Simulation summary

Q: What does r²SCAN give for the (110) surface of Fe8Co2Ga (C2/m)?
A: The E_vac − EF is 3.8 eV.

Task: estimate the r²SCAN result for a (211)-oriented Pd8In surface (I4/mmm, No. 139).
Answer: E_vac − EF 4.7 eV

Task: estimate the r²SCAN result for a (310)-oriented Sc5Te4 surface (I4/m, No. 87).
Answer: E_vac − EF 3.2 eV

Task: estimate the PBEsol result for a (111)-oriented β-Ti3Au surface (Pm-3n, No. 223).
Answer: E_vac − EF 3.7 eV

Task: estimate the r²SCAN result for a (301)-oriented Cu8Ag surface (I4/mmm, No. 139).
Answer: E_vac − EF 4.8 eV

Q: What does r²SCAN give for the (01-12) surface of Cr5Ga (P-3m1)?
A: The E_vac − EF is 4.6 eV.

Task: estimate the r²SCAN result for the (001) surface of HfZn3Ga3 (P4/mmm).
Answer: E_vac − EF 4.7 eV

Task: estimate the r²SCAN result for a (110)-oriented CaRu2Ga3 surface (Cmcm, No. 63).
Answer: E_vac − EF 3.9 eV

Task: estimate the r²SCAN result for a (110)-oriented Ti4As3 surface (I-43d, No. 220).
Answer: E_vac − EF 3.2 eV

Task: estimate the r²SCAN result for a (103)-oriented LaPtCuGe2 surface (P4/nmm, No. 129).
Answer: E_vac − EF 4.0 eV

Q: What does r²SCAN give for a (11-21)-oriented BaAu5 surface (P6/mmm, No. 191)?
A: The E_vac − EF is 3.8 eV.

Q: What does r²SCAN give for the (011) surface of IrGe (Pnma)?
A: The E_vac − EF is 4.7 eV.

Q: What does r²SCAN give for a (01-12)-oriented NdCo12B6 surface (R-3m, No. 166)?
A: The E_vac − EF is 4.7 eV.

Q: What does r²SCAN give for the (130) surface of Mn5Co3 (Cmmm)?
A: The E_vac − EF is 3.9 eV.

Task: estimate the r²SCAN result for a (001)-oriented YMn4Al8 surface (I4/mmm, No. 139).
Answer: E_vac − EF 3.6 eV

Q: What does PBEsol give for a (131)-oriented SrLaAu3 surface (Cmcm, No. 63)?
A: The E_vac − EF is 3.1 eV.

Task: estimate the r²SCAN result for a (210)-oriented ZrCoSi surface (Pnma, No. 62).
Answer: E_vac − EF 4.2 eV

Q: What does r²SCAN give for a (110)-oriented CaN2 surface (I4/mmm, No. 139)?
A: The E_vac − EF is 2.1 eV.

Task: estimate the r²SCAN result for a (21-37)-oriented Fe6Ga surface (R-3m, No. 166).
Answer: E_vac − EF 4.1 eV

Q: What does r²SCAN give for the (10-10) surface of CoRuGa (P63/mmc)?
A: The E_vac − EF is 4.6 eV.

Q: What does r²SCAN give for a (111)-oriented Zr2Si surface (I4/mcm, No. 140)?
A: The E_vac − EF is 3.7 eV.

Task: estimate the r²SCAN result for a (151)-oriented ZrIr surface (Cmcm, No. 63).
Answer: E_vac − EF 4.0 eV

As measured, MnB2 (P6/mmm) has a work function of 4.14 eV (probably effective work function, thermionic emission).
Task: estimate the r²SCAN result for a (11-22)-oriented AlB2-type MnB2 surface.
Answer: E_vac − EF 4.8 eV

Task: estimate the r²SCAN result for a (100)-oriented Ta2CoB2 surface (P4/mbm, No. 127).
Answer: E_vac − EF 4.5 eV